First-principles data

SevenNet-0 (machine-learned potential) predicts that LuTaS4 (C2/c) has a softest optical mode frequency at q = 0 (negative if unstable) of 50.18 1/cm.
r²SCAN predicts that MgZn3Zr4Rh4 (I4mm, No. 107) (-2.4% [001] uniaxial strain) has a softest optical mode frequency at q = 0 (negative if unstable) of 50.68 1/cm.